formula	space group	case	theory	remark	result
4H-carborundum	-	complex formed by O in an interstitial position and O in an interstitial position ($\mathrm{O_{i}}$–$\mathrm{O_{i}}$), 4H polytype, charge +1, spin 1/2, about Cs symmetry, nucleus: O with 1 C at 1.42 Å and 1 Si at 1.58 Å, part of the defect, 2.27 Å from the atom with the most spin	DD-PBE0 on HSE06 geometries	this charge is never the stable one	isotropic ¹⁷O hyperfine constant A$_{iso}$ -55.8 MHz; axial component of the ¹⁷O hyperfine tensor, (A∥ − A$_{iso}$)/2 -5.11 MHz; ¹⁷O quadrupole coupling constant -8.40 MHz; local spin population from Voronoi analysis 0.037 electrons
α-aluminum(III) oxide	R$\bar{3}$c	Al interstitial ($\mathrm{Al_{i}}$), charge 0, spin 1/2, about C3 symmetry, nucleus: O with 3 Al at 1.75 to 1.80 Å, 2.94 Å from the atom with the most spin, mean of 3 alike	DD-PBE0 on HSE06 geometries	the state is in doubt	isotropic ¹⁷O hyperfine constant A$_{iso}$ -43.6 MHz; axial component of the ¹⁷O hyperfine tensor, (A∥ − A$_{iso}$)/2 -7.16 MHz; local spin population from Voronoi analysis 0.050 electrons
monoclinic zirconium(IV) oxide	P2$_1$/c	Ti at the Zr position ($\mathrm{Ti_{Zr}}$), charge +2, spin 1, about C1 symmetry, nucleus: O with 1 Ti at 1.89 Å and 2 Zr at 2.21 to 2.41 Å, 2.54 Å from the atom with the most spin	DD-PBE0 on HSE06 geometries	a lower, rearranged state exists	isotropic ¹⁷O hyperfine constant A$_{iso}$ -23.9 MHz; axial component of the ¹⁷O hyperfine tensor, (A∥ − A$_{iso}$)/2 -12.8 MHz; ¹⁷O quadrupole coupling constant -2.74 MHz; local spin population from Voronoi analysis 0.301 electrons
wurtzite ZnO	P63mc	Ni on Zn's site, charge +1, spin 3/2, about C3v symmetry, nucleus: O with 1 Ni at 1.87 Å and 3 Zn at 2.03 Å, 1.87 Å from the atom with the most spin, mean of 4 alike	r²SCAN on HSE06 geometries	in a test radical the isotropic part was over 25% off the all-electron value	isotropic ¹⁷O hyperfine constant A$_{iso}$ -21.7 MHz; axial component of the ¹⁷O hyperfine tensor, (A∥ − A$_{iso}$)/2 -7.06 MHz
monoclinic hafnium(IV) oxide	P2$_1$/c	complex formed by F in an interstitial position and N at the O position ($\mathrm{F_{i}}$–$\mathrm{N_{O}}$), charge -1, spin 1/2, on the O site with 3 Hf at a mean 2.08 Å, about C1 symmetry, nucleus: O with 3 Hf at 2.04 to 2.09 Å, 2.44 Å from the atom with the most spin	HSE06	this charge is never the stable one	isotropic ¹⁷O hyperfine constant A$_{iso}$ -32.7 MHz; axial component of the ¹⁷O hyperfine tensor, (A∥ − A$_{iso}$)/2 -11.6 MHz; ¹⁷O quadrupole coupling constant 0.81 MHz; asymmetry parameter η 0.75; local spin population from Voronoi analysis 0.067 electrons; s-orbital spin population in the atom's PAW sphere 0.004 electrons
α-quartz SiO2	P3221	N on O's site next to interstitial Cu, charge -1, spin 1/2, about C1 symmetry, nucleus: O with 2 Si at 1.59 to 1.65 Å, 3.7 Å from the atom with the most spin	HSE06	this charge is never the stable one	isotropic ¹⁷O hyperfine constant A$_{iso}$ -9.51 MHz; axial component of the ¹⁷O hyperfine tensor, (A∥ − A$_{iso}$)/2 -1.35 MHz; ¹⁷O quadrupole coupling constant -5.50 MHz; asymmetry parameter η 0.42; local spin population from Voronoi analysis 0.009 electrons; s-orbital spin population in the atom's PAW sphere 0.001 electrons
InGaZnO4	P2/m	interstitial N, Ga and Zn ordered in rows, charge +1, spin 1, about Cs symmetry, nucleus: O with 1 N at 1.24 Å, 1 Ga at 2.11 Å and 1 In at 2.31 Å, 1.24 Å from the atom with the most spin	PBEsol on HSE06 geometries	this charge is never the stable one	isotropic ¹⁷O hyperfine constant A$_{iso}$ -8.73 MHz; axial component of the ¹⁷O hyperfine tensor, (A∥ − A$_{iso}$)/2 23.6 MHz; ¹⁷O quadrupole coupling constant -6.32 MHz; local spin population from Voronoi analysis 0.533 electrons
hafnon (hafnium(IV) silicate)	-	Si vacancy ($\mathrm{V_{Si}}$), charge -1, spin 1/2, about C1 symmetry, nucleus: O with 2 Hf at 1.95 to 1.96 Å, 2.49 Å from the atom with the most spin	HSE06	-	isotropic ¹⁷O hyperfine constant A$_{iso}$ -19.0 MHz; axial component of the ¹⁷O hyperfine tensor, (A∥ − A$_{iso}$)/2 -5.79 MHz; local spin population from Voronoi analysis 0.032 electrons; s-orbital spin population in the atom's PAW sphere 0.002 electrons; site-projected net spin of p character (PAW sphere) 0.028 electrons
magnesium monoxide	-	Mg vacancy ($\mathrm{V_{Mg}}$), charge +2, spin 2, about D4h symmetry, nucleus: O with 5 Mg at 2.07 to 2.10 Å, 3.0 Å from the atom with the most spin, mean of 2 alike	r²SCAN on HSE06 geometries	HSE06, which gave the structure, may spread the hole too far; in a test radical the isotropic part was over 25% off the all-electron value	isotropic ¹⁷O hyperfine constant A$_{iso}$ -8.97 MHz; axial component of the ¹⁷O hyperfine tensor, (A∥ − A$_{iso}$)/2 -7.23 MHz
bixbyite diindium trioxide	Ia$\bar{3}$	O interstitial ($\mathrm{O_{i}}$), charge -1, spin 1/2, about C1 symmetry, nucleus: O with 4 In at 2.14 to 2.21 Å, 2.67 Å from the atom with the most spin	PBEsol on HSE06 geometries	this charge is never the stable one	isotropic ¹⁷O hyperfine constant A$_{iso}$ -6.42 MHz; axial component of the ¹⁷O hyperfine tensor, (A∥ − A$_{iso}$)/2 -8.82 MHz; ¹⁷O quadrupole coupling constant 1.27 MHz; local spin population from Voronoi analysis 0.052 electrons
anatase titanium(IV) oxide	-	Fe at the Ti position ($\mathrm{Fe_{Ti}}$), charge +2, spin 2, about Cs symmetry, nucleus: O with 1 Fe at 1.78 Å and 2 Ti at 2.03 to 2.06 Å, 1.78 Å from the atom with the most spin	PBEsol on HSE06 geometries	a lower, rearranged state exists	isotropic ¹⁷O hyperfine constant A$_{iso}$ -1.62 MHz; axial component of the ¹⁷O hyperfine tensor, (A∥ − A$_{iso}$)/2 4.69 MHz; ¹⁷O quadrupole coupling constant -4.79 MHz; local spin population from Voronoi analysis 0.153 electrons
ordered Hf$_{0.5}$Zr$_{0.5}$O$_2$	Pc	Al at the Zr position ($\mathrm{Al_{Zr}}$), polar orthorhombic phase, Hf and Zr in alternate (001) planes, charge +1, spin 1, about C1 symmetry, nucleus: O with 2 Zr at 2.00 to 2.25 Å and 1 Hf at 2.13 Å, 2.69 Å from the atom with the most spin	HSE06	a lower, rearranged state exists	isotropic ¹⁷O hyperfine constant A$_{iso}$ -4.55 MHz; axial component of the ¹⁷O hyperfine tensor, (A∥ − A$_{iso}$)/2 -4.13 MHz; ¹⁷O quadrupole coupling constant 1.60 MHz; asymmetry parameter η 0.49; local spin population from Voronoi analysis 0.046 electrons; s-orbital spin population in the atom's PAW sphere 0.001 electrons
beta-Ga2O3	C2/m	Fe on Ga's site, charge +1, spin 2, on the Ga site with 6 O at a mean 2.00 Å, about C1 symmetry, nucleus: O with 1 Fe at 1.84 Å and 2 Ga at 1.90 to 2.06 Å, 1.84 Å from the atom with the most spin	DD-PBE0 on HSE06 geometries	the ground state is unsure	isotropic ¹⁷O hyperfine constant A$_{iso}$ -7.11 MHz; axial component of the ¹⁷O hyperfine tensor, (A∥ − A$_{iso}$)/2 4.35 MHz; ¹⁷O quadrupole coupling constant 6.05 MHz; local spin population from Voronoi analysis 0.029 electrons